compound & symmetry & system & functional & remark & surface energy per unit area [J/m^2] \\
\hline
orthorhombic Co$_2$Pd$_6$Ni(010) & Fmmm & 11.1 Å film & EAM (force field) & - & 1.60 \\
tetragonal Y$_2$ScIn$_2$(100) & P4/mbm & 11.7 Å film & DFT-PBEsol & - & 1.42 \\
monoclinic V$_6$Mo(100) & C2/m & 13.3 Å film & DFT (r2SCAN) & - & 3.05 \\
TiAuAl & I4mm & (110) surface, 10.4 Å film & r2SCAN+rVV10 & doubtful: it includes the strain energy of another functional's geometry & 1.76 \\
In2GaSb3 & C2/m & (001) surface, 16.8 Å film & DFT (r2SCAN) & - & 0.24 \\
orthorhombic Ba$_2$AuCu(010) & Amm2 & 9.1 Å film & PET-OMAD-S (machine-learned potential) & - & 0.50 \\
HfNbNiSi2 & C2/m & (010) surface, 7.6 Å film & DFT-PBEsol & - & 2.62 \\
tetragonal Pt$_4$Pd$_4$Bi(100) & I4/mmm & 8.5 Å film & MACE-MPA-0 (machine-learned potential) & - & 1.52 \\
orthorhombic Mg$_3$Ga$_2$Al(010) & Ibam & 7.1 Å film & DFT (LDA) & doubtful: it includes the strain energy of another functional's geometry & 0.83 \\
tetragonal MnCo$_3$Al$_2$(101) & P4/mmm & 5.4 Å film & PET-OMat-S (machine-learned potential) & - & 2.60 \\
orthorhombic NbW$_2$Mo(010) & Immm & 6.7 Å film & r2SCAN+SOC & - & 3.28 \\
tetragonal V$_4$Pd$_5$(001) & I4/mmm & 3.7 Å film & MACE-MPA-0 (machine-learned potential) & - & 1.70 \\
BaCuTeO6 & P312 & (11-20) surface, 10.3 Å film & DFT (r2SCAN) & - & 1.00 \\
tetragonal TiNi$_2$Al$_5$(100) & I4/mmm & 5.9 Å film & DFT (LDA) & doubtful: it includes the strain energy of another functional's geometry & 2.04 \\
CeRu4Sn6(001) slab & I-42m, No. 121 & 14.6 Å slab & DFT-PBEsol & - & 1.57 \\
rhombohedral Au$_2$Ni$_3$Sn$_2$(10$\bar{1}$1) & R$\bar{3}$m & 11.0 Å film & DFT (r2SCAN) & - & 1.24 \\
tetragonal KNaSmNbO$_5$(100) & P4/nmm & 5.6 Å film & hybrid DFT (HSE06) & doubtful: it includes the strain energy of another functional's geometry & 0.33 \\
tetragonal WTi$_3$C$_4$(100) & I4/mmm & 8.6 Å film & r2SCAN+SOC & doubtful: it includes the strain energy of another functional's geometry & 1.57 \\
orthorhombic Au$_7$Zn$_2$Ga$_2$(010) & Imm2 & 18.5 Å film & HISS & doubtful: it includes the strain energy of another functional's geometry & 0.67 \\
tetragonal ordered Ba$_{2.5}$Ca$_{0.5}$Mg$_2$(101) & P4/mmm & 12.7 Å film & DFT (r2SCAN) & - & 0.49 \\
tetragonal Fe$_2$Pt$_5$Ni$_3$(101) & P4/mmm & 10.6 Å film & DFT (r2SCAN) & - & 2.06 \\
SrSiV2O8 & P-3 & (10-10) surface, 4.6 Å film & WC & doubtful: it includes the strain energy of another functional's geometry & 0.72 \\
cubic Cs$_2$RbScF$_6$(110) & Fm$\bar{3}$m & 13.2 Å film & r2SCAN+SOC & doubtful: it includes the strain energy of another functional's geometry & 0.29 \\
tetragonal CaCu$_2$As$_2$(100) & P4/nmm & 8.2 Å film & hybrid DFT (HSE06) & doubtful: it includes the strain energy of another functional's geometry & 0.85 \\